Computed values

| Formula | Space group | Case | Functional | Remark | Result |
|---|---|---|---|---|---|
| Mo2SnHfO10 | P-1 | - | hybrid DFT (HSE06) | - | calculated direct band gap 4.609 eV |
| ZnSiS | P3m1 | - | rev-vdW-DF2 | - | stiffness matrix element C13 45.84 GPa; stiffness matrix element C33 133.9 GPa; stiffness matrix element C44 19.88 GPa; Hill-averaged Poisson ratio 0.338 |
| Ce2CoRuSi2 | P-4m2 | - | DFT (PBEsol) | doubtful | DOS near E_F (about ±0.2 eV) 1.968 states/eV per atom |
| Ag2AuSb4 | C2/m | +1% biaxial strain in the (001) plane | DFT (r2SCAN) | - | distance from gold to the furthest atom in its first coordination sphere 2.928 Å; relative change in the (001) interplanar spacing -1.928 % |
| In5CaO8 | F-43m | - | MS2 | - | DOS near E_F (about ±0.4 eV) 0.084 states/eV per atom |
| GaNi9Sc2 | P4/mmm | +1.2% biaxial strain in the (001) plane | DFT (r2SCAN) | - | magnetization M 0.18 μB/atom |
| Cu5Co9 | Amm2 | +2.4% biaxial strain in the (001) plane | DFT (PBEsol) | - | cell volume per atom 11.0 Å³ per atom |
| ordered WS1.5Te0.5 | - | 2D slab | DFT (LDA) | doubtful | average electron effective mass 0.48 mₑ |